Computed values

crystal; case; theory; remark; quadrupole coupling C_Q of ¹¹⁵In [MHz]
low-density a-InGaZnO4 (ρ = 5.53 g/cm³); "In atom (bonded to 5 O; 2.99 Å from the defect) at interstitial H (charge +1; as a hydroxyl; nearest metals In at 2.6 Å, Ga at 2.6 Å, In at 3.0 Å, Ga at 3.0 Å and Zn at 3.5 Å)"; LAK on r²SCAN geometries; "such values missed their lab check, which had only other elements; a learned potential made the glass; includes a lasting rearrangement of the glass"; -259